First-principles data

Q: What does r2SCAN give for Ba3 Bi2 O9 Te1 (P$\bar{3}$c1, #165)?
A: The wavenumber ν̃ of the most intense IR line is 422 cm-1, the I$_{IR}$ of the strongest band is 3781 km/mol, the combined IR intensity of all vibrational modes is 16434 km/mol and the frequency of the highest polar LO mode is 667 cm-1.

Q: What does r2SCAN give for Ag1 F4 Rh1 (P2$_{1}$/c, #14)?
A: The wavenumber ν̃ of the most intense IR line is 527 cm-1, the I$_{IR}$ of the strongest band is 414 km/mol, the combined IR intensity of all vibrational modes is 1254 km/mol and the frequency of the highest polar LO mode is 591 cm-1.

Q: What does r2SCAN give for Ca4 O6 Pd1 (R$\bar{3}$c, #167)?
A: The wavenumber ν̃ of the most intense IR line is 508 cm-1, the I$_{IR}$ of the strongest band is 1348 km/mol, the combined IR intensity of all vibrational modes is 7383 km/mol and the frequency of the highest polar LO mode is 637 cm-1.

Q: What does r2SCAN+rVV10 and HSE06 give for C$_{18}$H$_{16}$MnN$_{5}$O$_{4}$ (P$\bar{1}$, #2)?
A: The wavenumber ν̃ of the most intense IR line is 2099 cm-1, the I$_{IR}$ of the strongest band is 2732 km/mol, the combined IR intensity of all vibrational modes is 11318 km/mol and the frequency of the highest polar LO mode is 3197 cm-1.

Q: What does r2SCAN give for Zr3SnO8 (P-43m)?
A: The wavenumber ν̃ of the most intense IR line is 432 cm-1, the I$_{IR}$ of the strongest band is 3783 km/mol, the combined IR intensity of all vibrational modes is 13199 km/mol and the frequency of the highest polar LO mode is 728 cm-1.

Q: What does r2SCAN+rVV10 and r2SCAN give for Pt2 S6 Sn1 (C2/m, #12)?
A: The wavenumber ν̃ of the most intense IR line is 282 cm-1, the I$_{IR}$ of the strongest band is 535 km/mol, the combined IR intensity of all vibrational modes is 1621 km/mol and the frequency of the highest polar LO mode is 356 cm-1.

Q: What does r2SCAN+U and HSE06 give for Mn(SO2)2(AsF6)2 (Fdd2)?
A: The wavenumber ν̃ of the most intense IR line is 1326 cm-1, the I$_{IR}$ of the strongest band is 392 km/mol, the combined IR intensity of all vibrational modes is 4818 km/mol and the frequency of the highest polar LO mode is 1338 cm-1.

Q: What does r2SCAN+rVV10 and r2SCAN give for Mg3BiSb (P-1)?
A: The wavenumber ν̃ of the most intense IR line is 200 cm-1, the I$_{IR}$ of the strongest band is 465 km/mol, the combined IR intensity of all vibrational modes is 1668 km/mol and the frequency of the highest polar LO mode is 289 cm-1.

Task: estimate the r2SCAN+U result for Ag1 Co1 O4 Pd1 (Imma, #74).
Answer: wavenumber ν̃ of the most intense IR line 534 cm-1, I$_{IR}$ of the strongest band 834 km/mol, combined IR intensity of all vibrational modes 3612 km/mol and frequency of the highest polar LO mode 649 cm-1

Q: What does r2SCAN give for Be1 S4 Zn3 (P$\bar{4}$3m, #215)?
A: The wavenumber ν̃ of the most intense IR line is 490 cm-1, the I$_{IR}$ of the strongest band is 1601 km/mol, the combined IR intensity of all vibrational modes is 2910 km/mol and the frequency of the highest polar LO mode is 529 cm-1.

Q: What does r2SCAN give for Al4 La4 O15 Sr1 Ti1 (Cmmm, #65)?
A: The wavenumber ν̃ of the most intense IR line is 398 cm-1, the I$_{IR}$ of the strongest band is 3242 km/mol, the combined IR intensity of all vibrational modes is 27069 km/mol and the frequency of the highest polar LO mode is 783 cm-1.

Q: What does r2SCAN give for HgBeS2 (I-42d)?
A: The wavenumber ν̃ of the most intense IR line is 517 cm-1, the I$_{IR}$ of the strongest band is 1084 km/mol, the combined IR intensity of all vibrational modes is 2070 km/mol and the frequency of the highest polar LO mode is 567 cm-1.

Q: What does r2SCAN give for Hg1 O2 Rb2 (I4/mmm, #139)?
A: The wavenumber ν̃ of the most intense IR line is 616 cm-1, the I$_{IR}$ of the strongest band is 775 km/mol, the combined IR intensity of all vibrational modes is 1263 km/mol and the frequency of the highest polar LO mode is 689 cm-1.

Q: What does r2SCAN give for Ag3 F1 O4 S1 (P$\bar{4}$3m, #215)?
A: The wavenumber ν̃ of the most intense IR line is 1053 cm-1, the I$_{IR}$ of the strongest band is 3360 km/mol, the combined IR intensity of all vibrational modes is 4411 km/mol and the frequency of the highest polar LO mode is 1117 cm-1.

Task: estimate the r2SCAN result for Hf(SO$_{4}$)$_{2}$ (hafnium sulphate) (Pnma, #62).
Answer: wavenumber ν̃ of the most intense IR line 1021 cm-1, I$_{IR}$ of the strongest band 1931 km/mol, combined IR intensity of all vibrational modes 11409 km/mol and frequency of the highest polar LO mode 1364 cm-1

Q: What does r2SCAN give for Mg2V2O7 (C2/c)?
A: The wavenumber ν̃ of the most intense IR line is 717 cm-1, the I$_{IR}$ of the strongest band is 3231 km/mol, the combined IR intensity of all vibrational modes is 10005 km/mol and the frequency of the highest polar LO mode is 1024 cm-1.

Task: estimate the r2SCAN result for Pd1 Ru1 Sb2 Zr2 (I$\bar{4}$2d, #122).
Answer: wavenumber ν̃ of the most intense IR line 217 cm-1, I$_{IR}$ of the strongest band 891 km/mol, combined IR intensity of all vibrational modes 2328 km/mol and frequency of the highest polar LO mode 251 cm-1

Task: estimate the r2SCAN and HSE06 result for CuSiF$_{6}$ (cupric hexafluorosilicate) (P$\bar{1}$, #2).
Answer: wavenumber ν̃ of the most intense IR line 641 cm-1, I$_{IR}$ of the strongest band 806 km/mol, combined IR intensity of all vibrational modes 2977 km/mol and frequency of the highest polar LO mode 910 cm-1

Task: estimate the r2SCAN+rVV10 and r2SCAN result for Sr3Te2S (P-3m1).
Answer: wavenumber ν̃ of the most intense IR line 164 cm-1, I$_{IR}$ of the strongest band 601 km/mol, combined IR intensity of all vibrational modes 1403 km/mol and frequency of the highest polar LO mode 241 cm-1

Task: estimate the r2SCAN+U and HSE06 result for MnAlCrO$_{4}$ spinel (Imma, #74).
Answer: wavenumber ν̃ of the most intense IR line 423 cm-1, I$_{IR}$ of the strongest band 796 km/mol, combined IR intensity of all vibrational modes 4846 km/mol and frequency of the highest polar LO mode 759 cm-1

Q: What does r2SCAN give for As1 Mg3 N1 (P4/mbm, #127)?
A: The wavenumber ν̃ of the most intense IR line is 549 cm-1, the I$_{IR}$ of the strongest band is 1684 km/mol, the combined IR intensity of all vibrational modes is 5004 km/mol and the frequency of the highest polar LO mode is 624 cm-1.

Task: estimate the r2SCAN+rVV10 and r2SCAN result for S4 Sn1 Sr3 (Pmm2, #25).
Answer: wavenumber ν̃ of the most intense IR line 89 cm-1, I$_{IR}$ of the strongest band 798 km/mol, combined IR intensity of all vibrational modes 3765 km/mol and frequency of the highest polar LO mode 286 cm-1

Task: estimate the r2SCAN result for Ag3 Al1 Ga2 Se6 (I$\bar{4}$, #82).
Answer: wavenumber ν̃ of the most intense IR line 351 cm-1, I$_{IR}$ of the strongest band 630 km/mol, combined IR intensity of all vibrational modes 2372 km/mol and frequency of the highest polar LO mode 363 cm-1

Q: What does r2SCAN+U and HSE06 give for (VO)2P2O7 (Pbcn)?
A: The wavenumber ν̃ of the most intense IR line is 855 cm-1, the I$_{IR}$ of the strongest band is 2758 km/mol, the combined IR intensity of all vibrational modes is 14066 km/mol and the frequency of the highest polar LO mode is 1313 cm-1.